Computed values

Task: estimate the LAK on r2SCAN geometries result for an In atom (neighbours O at 2.14, 2.14, 2.15, 2.21 and 2.29 Å; nearest metal Ga at 3.20 Å; 3.0 Å from the defect) at an O vacancy holding one H (charge 0; as H on metal; the missing O was bonded to 1 In and 2 Ga; nearest metals Ga at 1.7 Å, In at 2.1 Å, Ga at 2.4 Å, In at 3.0 Å and Ga at 3.6 Å) in a-InGaO (In:Ga = 1:2) (remark: a learned potential made the glass; it may ionize in a larger cell; this form is never the stable one in HSE06).
Answer: spin-up minus spin-down s-electron count in the atomic PAW sphere 0.021 electrons, on-site p spin magnetisation within the PAW radius 0.012 electrons and d-orbital spin population in the atom's PAW sphere 0.005 electrons

Q: What does r2SCAN with semicore states give for an In atom (bonded to 5 O at 2.04 to 2.27 Å) in amorphous In-Ga oxide (In:Ga = 1:1) (defect-free, quenched sample 5) (remark: such values missed their lab check, which had only other elements; a learned potential made the glass; the sign means little, as η is near 1)?
A: The ¹¹⁵In NMR quadrupolar coupling parameter C_Q is -106 MHz.

Q: What does BEEF-vdW on rev-vdW-DF2 geometries give for an ordered monolayer of the phosphonic acid C12H24F3O3P (R-PO(OH)2 → RPO3H* + ½ H2, R = 12,12,12-trifluorododecyl) on (111) face of bare nickel (surface density 3.21 molecules per nm², 1 in each cell) (remark: this kind of calculation missed its lab check; such changes were mostly too negative)?
A: The Φ_coated − Φ_uncoated is -0.60 eV.

Task: estimate the DD-r2SCAN result for a Cr substitutional on La in hexagonal lanthana (total spin moment of 4 μB in the -1 charge state and 5 μB in the -2 charge state, with a metastable structure in the -1 charge state) (remark: one charge is never the lowest (negative U); the spin is unsure; the host also self-traps holes; such values missed their lab check).
Answer: emission linewidth at 0 K for hole capture by the -2 charge state 0.51 eV

Task: estimate the transition-state theory on RPBE//r2SCAN+rVV10 result for the etch step (*NH)2(*O)Si(OH) + HCl(g) → (*NH)2(*O)SiCl + H2O(g) (HCl replacing OH) on a-Si2N2O (1.7 NH2 nm⁻², 3.4 OH nm⁻², 3.4 NH nm⁻²) (at the silicon atom that originally has 1.62 and 1.66 Å Si-O bonds and 1.70 and 1.73 Å Si-N bonds, losing the 1.62 Å bond, 1.18 nm² per cell) (remark: r2SCAN+rVV10 missed its lab check on barriers; a proton is already shared or passed in the adsorbed state; its edge-sharing tetrahedra may be unusually reactive; one patch of a glass that a learned potential made; one site of one small amorphous model; the surface is metastable, as it has a lower form).
Answer: log10 of the rate constant in s⁻¹ for passage from the adsorbed state through the TS at 25 °C -16.0 and log10 of the rate constant in s⁻¹ for passage from the adsorbed state through the TS at 250 °C -3.5

Task: estimate the DFT-HSE06 result for a Ga substitutional on Zr in baddeleyite (zirconium dioxide) (total spin moment of 2 μB in the +1 charge state and 1 μB in the 0 charge state, with a metastable structure in the 0 charge state) (remark: the same atoms are lower as another defect; from an extrapolated curve; such values missed their lab check).
Answer: Franck–Condon energy EFC in final charge state +1, from the ground-state geometry of initial charge state 0 1.29 eV and Huang–Rhys S of the final charge state +1 after a vertical transition at the geometry of charge state 0 40

Q: What does harmonic transition-state theory on RPBE//rev-vdW-DF2 give for AlH2F(a) → AlH2(a) + F(a) on RuAl(110)-Al/Ru?
A: The log10 of the rate constant of the forward reaction in s⁻¹ at 200 °C is -5.2, the log10 of the rate constant of the forward reaction in s⁻¹ at 300 °C is -1.9, the log10 of the rate constant of the forward reaction in s⁻¹ at 400 °C is 0.3, the log10 of the reverse rate constant in s⁻¹ at 300 °C, per site at unit coverages is 13.1 and the log10 of the probability of reaction per surface impingement from the gas at 300 °C is 0.0.

Q: What does LAK with a full core hole on r2SCAN geometries give for an O atom (neighbours Ga at 2.03 Å (which has 6 O), Ga at 2.03 Å (5 O), In at 2.21 Å (6 O), In at 2.21 Å (6 O)) in a-InGaO (In:Ga = 2:1) (non-defective cell, melt-quench realization 2, spectrum broadened by 1 eV, photon energies calibrated using the experimental ZnO peak) (remark: not checked against measurements; a learned potential made the glass)?
A: The O K-edge XANES peak height (absolute cross section, peak 1 of 3) is 1.10 Mb, the O K-edge XAS intensity at the top of peak 2 of 3 (as a cross section) is 0.92 Mb and the O K-edge XANES intensity at the top of peak 3 of 3 (as a cross section) is 0.75 Mb.